When Cu2C4N2H4IBr (P1) is calculated with HSE06+D3, the mean distance from I to its 3 nearest neighbours is 2.626 Å.

When Sr2Ca2IBr7 (No. 8) is calculated with r2SCAN+D3(BJ), the mean distance from I to its 3 nearest neighbours is 3.164 Å and the mean distance from Br to its 3 nearest neighbours is 2.982 Å.